{"formula": "near-interface oxygen interstitial in SiO2/4H-SiC(11-20)", "case": "1.7 Å into the 4H-SiC from interface 2, bonded to 3 Si at charge +2, bonded to 1 C + 1 Si at charge -2", "xc": "r2SCAN meta-GGA", "remark": "one site in one model; a metastable level in HSE06; includes a wider rearrangement of the stack; the defect moves or rebonds away from this site; the same calculation in HSE06 missed its lab check", "ε(+1/0) − E_VBM, 4H-SiC [eV]": 0.08}
{"formula": "h-BN", "sg": "P63/mmc", "case": "C on B's site next to interstitial H, at the measured lattice, charge +1, spin 1/2, about C3v symmetry, nucleus: B with 3 N at 1.44 to 1.46 Å, 4.59 Å from the atom with the most spin, mean of 3 alike", "xc": "PBEsol on HSE06 geometries", "remark": "this charge is never the stable one", "isotropic hyperfine parameter a for ¹¹B [MHz]": -1.30, "A_dip(¹¹B) (A∥ = A_iso + 2A_dip) [MHz]": 0.34, "e²qQ/h for ¹¹B [MHz]": 3.43, "N↑ − N↓ in the atom's Voronoi cell [electrons]": 0.001}
{"formula": "As-substituted InSb (F-43m, 3.12% As occupancy on the Sb site, 4.5×10²⁰ cm⁻³)", "case": "periodic impurity array (q = 0), undoped r2SCAN+rVV10 latt. params., w/o SOC", "xc": "TASK on r2SCAN geometries", "remark": "not checked against measurements", "relative conduction band velocity at EF assuming one electron per dopant (doped over undoped, with the dopant-array band-folding correction)": 0.99, "fraction of spectral weight remaining in the unfolded conduction band at the one-electron-per-dopant filling level [%]": 98, "arsenic admixture in the conduction band at the level reached if each dopant gave one electron [%]": 2.6, "conduction-band character from the original atom on the dopant site before substitution, at the one-electron-per-dopant Fermi level [%]": 1.6}
{"formula": "α-cristobalite SiO2(101) at a hydroxyl coverage of 4.9 nm⁻² (one OH per silanol Si)", "case": "reaction O-AlCl2* + H2 → O-AlHCl* + HCl (co-reactant's ligand exchange; following O-H* + AlCl3 → O-AlCl2* + HCl; the grafted Al is bonded to one O and one OH of the surface), in-plane supercell area of 1.63 nm²", "xc": "r2SCAN+rVV10", "remark": "charges from the smooth valence density", "net charge on the reacting Al atom from Bader analysis of the transition state [e]": 2.45, "net charge on the reacting Cl atom from Bader analysis of the transition state [e]": -0.65}
{"formula": "reaction SiH2I2* → SiH2I* + I* on Ni/Si-terminated NiSi(111) precovered with 5.2 I per nm²", "case": "in-plane cell area 1.16 nm²", "xc": "optB88-vdW//rev-vdW-DF2", "remark": "the same calculation in rev-vdW-DF2 missed its lab check on clean surfaces' barriers; it may split as it lands; the surface itself rearranges", "activation barrier relative to the adsorbed reactant [eV]": 1.66}
{"formula": "AlI3 adsorbed on Al-terminated Al3Ti(110) precovered with 3.6 CH3CH(CH3)O per nm²", "case": "1.4 nm² cell", "xc": "RPBE//rev-vdW-DF2", "remark": "the same calculation in rev-vdW-DF2 missed its lab check on clean surfaces; the layer rearranges into a higher form than its reference, and a lower one may exist; an adsorbed state may be short-lived; it may split as it lands", "adsorption energy (negative values indicate binding) [eV]": 1.82, "change in adsorption energy relative to the clean surface (positive = weaker binding) [eV]": 3.17}
{"formula": "amorphous oxide with a metal composition of In:Ga:Zn = 3:2:1", "case": "O atom (bonded to 3 In and 1 Zn; 3.38 Å from the defect) at an O vacancy (charge 0; the missing O was bonded to 1 In, 1 Ga and 2 Zn; nearest metals In at 1.7 Å, Zn at 1.9 Å, Zn at 2.2 Å, Ga at 2.6 Å and In at 3.6 Å)", "xc": "HSE06 on r2SCAN geometries", "remark": "such values missed their lab check; a learned potential made the glass; includes a lasting rearrangement of the glass", "C_Q(¹⁷O) [MHz]": -2.81}
{"formula": "RhAl", "sg": "Pm-3m", "case": "zinc diffusion by exchange with a vacancy, occupying the Rh lattice site, associated with a missing Rh atom", "xc": "optB86b-vdW on r2SCAN geometries", "remark": "the same calculation in r2SCAN missed its lab check; an upper bound", "activation energy of diffusion at a fixed vacancy concentration [eV]": 3.18}